Calculated properties

Within DFT (PBE), HfKS2 [R-3m] (wavelength: 633, thickness: 10) is found to have a CIE 1976 colour parameter b* of -25, a C*ab of 25, a planar-surface αs of 61 %, a luminous transmittance in daylight (10 nm film) of 86 %, a width of the photon-energy range with indefinite permittivity of 1.17 eV and a reflectivity difference ΔR between polarisations at λ = 633 nm of 19 points.

Within DFT (PBEsol), Ga2Mg2Li [R-3m] (wavelength: 250, thickness: 10) is found to have a CIE 1976 colour parameter b* of 0.00, a C*ab of 0.00, a planar-surface αs of 17 %, a luminous transmittance in daylight (10 nm film) of 17 %, a width of the photon-energy range with indefinite permittivity of 0.00 eV and a reflectivity difference ΔR between polarisations at λ = 250 nm of 5 points.

Within DFT (PBEsol), Ni3CoLuP2 [Pmn21] (wavelength: 633, thickness: 10) is found to have a CIE 1976 colour parameter b* of 9, a C*ab of 9, a planar-surface αs of 42 %, a luminous transmittance in daylight (10 nm film) of 32 %, a width of the photon-energy range with indefinite permittivity of 0.00 eV and a reflectivity difference ΔR between polarisations at λ = 633 nm of 10 points.

Within DFT (PBEsol), SnPd2Mg [Fm-3m] (wavelength: 633, thickness: 10) is found to have a CIE 1976 colour parameter b* of -18, a C*ab of 37, a planar-surface αs of 32 %, a daylight transmission through a film of thickness 10 nm of 67 % and a width of the photon-energy range with indefinite permittivity of 0.00 eV.

AuSr [Pnma] (wavelength: 633, thickness: 10) was studied in DFT (PBEsol), where its CIE 1976 colour parameter b* equals 8, its C*ab equals 11, its planar-surface αs equals 42 %, its luminous transmittance in daylight (10 nm film) equals 48 %, its width of the photon-energy range with indefinite permittivity equals 0.00 eV and its reflectivity difference ΔR between polarisations at λ = 633 nm equals 14 points.

Within DFT (PBEsol), SbTe2 [P-3m1] (wavelength: 250, thickness: 10) is found to have a CIE 1976 colour parameter b* of 0.00, a C*ab of 0.00, a planar-surface αs of 14 %, a luminous transmittance in daylight (10 nm film) of 20 %, a width of the photon-energy range with indefinite permittivity of 0.00 eV and a reflectivity difference ΔR between polarisations at λ = 250 nm of 11 points.

Within DFT (r2SCAN), In2NbMoS4 [P-6m2] (wavelength: 633, thickness: 10) is found to have a CIE 1976 colour parameter b* of -13, a C*ab of 13, a planar-surface αs of 51 %, a luminous transmittance in daylight (10 nm film) of 47 %, a width of the photon-energy range with indefinite permittivity of 0.33 eV and a reflectivity difference ΔR between polarisations at λ = 633 nm of 4 points.

Within DFT (PBEsol), SrCu [Cmcm] (wavelength: 555, thickness: 10) is found to have a CIE 1976 colour parameter b* of 16, a C*ab of 16, a planar-surface αs of 38 %, a luminous transmittance in daylight (10 nm film) of 46 %, a width of the photon-energy range with indefinite permittivity of 0.00 eV and a reflectivity difference ΔR between polarisations at λ = 555 nm of 21 points.

RhO2 [P42/mnm] (wavelength: 633, thickness: 200) was studied in DFT (PBEsol), where its CIE 1976 colour parameter b* equals -4, its C*ab equals 9, its planar-surface αs equals 61 %, its luminous transmittance in daylight (200 nm film) equals 0.0 %, its width of the photon-energy range with indefinite permittivity equals 0.00 eV and its reflectivity difference ΔR between polarisations at λ = 633 nm equals 14 points.

Within DFT (r2SCAN), TiSCl [Pmmn] (wavelength: 443, thickness: 10) is found to have a CIE 1976 colour parameter b* of -5, a C*ab of 5, a planar-surface αs of 63 %, a luminous transmittance in daylight (10 nm film) of 62 %, a width of the photon-energy range with indefinite permittivity of 1.41 eV and a reflectivity difference ΔR between polarisations at λ = 443 nm of 11 points.

Within DFT (PBEsol), AcAl2Si2 [I4/mmm] (wavelength: 555, thickness: 10) is found to have a CIE 1976 colour parameter b* of 4, a C*ab of 4, a planar-surface αs of 31 %, a luminous transmittance in daylight (10 nm film) of 14 %, a width of the photon-energy range with indefinite permittivity of 0.00 eV and a reflectivity difference ΔR between polarisations at λ = 555 nm of 11 points.

Within DFT (PBEsol), SnCdMgLi [F-43m] (wavelength: 250, thickness: 10) is found to have a CIE 1976 colour parameter b* of 12, a C*ab of 12, a planar-surface αs of 22 %, a luminous transmittance in daylight (10 nm film) of 27 %, a width of the photon-energy range with indefinite permittivity of 0.00 eV and a reflectivity difference ΔR between polarisations at λ = 250 nm of 0 points.

Within r2SCAN+rVV10, La4H9 [P4/mmm] (wavelength: 633, thickness: 10) is found to have a CIE 1976 colour parameter b* of 23, a C*ab of 25, a planar-surface αs of 67 %, a luminous transmittance in daylight (10 nm film) of 62 %, a width of the photon-energy range with indefinite permittivity of 0.15 eV and a reflectivity difference ΔR between polarisations at λ = 633 nm of 2 points.

K2Lu3Zn6Ge4 [P-3m1] (wavelength: 633, thickness: 10) was studied in DFT (r2SCAN), where its CIE 1976 colour parameter b* equals -5, its C*ab equals 6, its planar-surface αs equals 52 %, its luminous transmittance in daylight (10 nm film) equals 25 %, its width of the photon-energy range with indefinite permittivity equals 0.40 eV and its reflectivity difference ΔR between polarisations at λ = 633 nm equals 7 points.

Pt8Zr4MgSc3 [Pm-3m] (wavelength: 633, thickness: 10) was studied in DFT (PBEsol), where its CIE 1976 colour parameter b* equals 26, its C*ab equals 26, its planar-surface αs equals 38 %, its luminous transmittance in daylight (10 nm film) equals 47 %, its width of the photon-energy range with indefinite permittivity equals 0.00 eV and its reflectivity difference ΔR between polarisations at λ = 633 nm equals 0 points.

Within DFT (PBEsol), Sn4IrHf [P4/nbm] (wavelength: 633, thickness: 10) is found to have a CIE 1976 colour parameter b* of -2, a C*ab of 3, a planar-surface αs of 42 %, a luminous transmittance in daylight (10 nm film) of 21 %, a width of the photon-energy range with indefinite permittivity of 0.00 eV and a reflectivity difference ΔR between polarisations at λ = 633 nm of 3 points.

Within DFT (PBEsol), Ni4ScP2 [P42/mnm] (wavelength: 633, thickness: 10) is found to have a CIE 1976 colour parameter b* of 3, a C*ab of 5, a planar-surface αs of 42 %, a luminous transmittance in daylight (10 nm film) of 36 %, a width of the photon-energy range with indefinite permittivity of 0.00 eV and a reflectivity difference ΔR between polarisations at λ = 633 nm of 5 points.

Within DFT (PBEsol), Li6Pt7Al16 [Fm-3m] (wavelength: 633, thickness: 10) is found to have a CIE 1976 colour parameter b* of 4, a C*ab of 5, a planar-surface αs of 45 %, a luminous transmittance in daylight (10 nm film) of 37 %, a width of the photon-energy range with indefinite permittivity of 0.00 eV and a reflectivity difference ΔR between polarisations at λ = 633 nm of 0 points.

ZnPt5Mg4Ge5 [I-4] (wavelength: 633, thickness: 10) was studied in DFT (PBEsol), where its CIE 1976 colour parameter b* equals 41, its C*ab equals 41, its planar-surface αs equals 27 %, its luminous transmittance in daylight (10 nm film) equals 59 %, its width of the photon-energy range with indefinite permittivity equals 0.00 eV and its reflectivity difference ΔR between polarisations at λ = 633 nm equals 1 points.

Within DFT (PBEsol), half-Heusler CuMgSb (wavelength: 250, thickness: 10) is found to have a CIE 1976 colour parameter b* of -10, a C*ab of 10, a planar-surface αs of 53 %, a luminous transmittance in daylight (10 nm film) of 17 %, a width of the photon-energy range with indefinite permittivity of 0.00 eV and a reflectivity difference ΔR between polarisations at λ = 250 nm of 0 points.

Within DFT (r2SCAN), PtBa2K2 [P63/mmc] (wavelength: 633, thickness: 10) is found to have a CIE 1976 colour parameter b* of 14, a C*ab of 35, a planar-surface αs of 46 %, a daylight transmission through a film of thickness 10 nm of 83 % and a width of the photon-energy range with indefinite permittivity of 0.00 eV.

Nb8HfC8 [P-31m] (wavelength: 633, thickness: 10) was studied in DFT (PBEsol), where its CIE 1976 colour parameter b* equals 10, its C*ab equals 11, its planar-surface αs equals 40 %, its luminous transmittance in daylight (10 nm film) equals 26 %, its width of the photon-energy range with indefinite permittivity equals 0.00 eV and its reflectivity difference ΔR between polarisations at λ = 633 nm equals 1 points.

Within DFT (r2SCAN), Zr2HIBr5 [Amm2] (wavelength: 633, thickness: 10) is found to have a CIE 1976 colour parameter b* of -6, a C*ab of 6, a planar-surface αs of 79 %, a luminous transmittance in daylight (10 nm film) of 93 %, a width of the photon-energy range with indefinite permittivity of 1.03 eV and a reflectivity difference ΔR between polarisations at λ = 633 nm of 9 points.

Nb2SrBaO6 [P4/mmm] was studied in DFT (r2SCAN), where its CIE 1976 colour parameter b* equals 56, its lowest of the three principal plasma energies equals 4.72 eV, its reflectivity difference ΔR between polarisations at λ = 633 nm equals 1 points and its mean absorption cross section per unit volume of a small sphere in water at wavelengths from 700 to 1350 nm equals 52.8 μm² per μm³.